Simulation summary

When Ca<sub>2</sub>Pd<sub>4</sub>Sb<sub>3</sub>As [P-4m2] is calculated with DFT-r2SCAN, the λ at the reflectance dip is 460 nm and the reflectivity at the dip wavelength is 26 %.